{"compound": "a-InGaZnO4 model prepared by cooling at 270 K/ps", "system": "O atom (neighbours Ga at 1.84 Å (which has 4 O), Zn at 1.94 Å (4 O), Zn at 1.97 Å (4 O), In at 2.52 Å (6 O)), non-defective cell, melt-quench realization 5, spectrum broadened by 1 eV, photon energies calibrated using the experimental ZnO peak", "method": "r²SCAN with half a core hole", "remark": "not checked against measurements; a learned potential made the glass", "cross section at the 1st of 3 maxima in the O K-edge NEXAFS spectrum [Mb]": 1.42, "O K-edge XAS intensity at the top of peak 2 of 3 (as a cross section) [Mb]": 1.02, "absolute height of the 3rd of 3 oxygen K-edge absorption peaks [Mb]": 0.46}